{"compound": "LiGaI4", "space_group": "P21/c", "method": "HSE06", "calculated direct band gap [eV]": 3.49, "calculated band-gap energy (incl. SOC) [eV]": 3.07, "calculated min. direct gap (incl. SOC) [eV]": 3.18}
{"compound": "LiGdCl4", "space_group": "I41/a", "method": "HSE06", "calculated direct band gap [eV]": 5.80}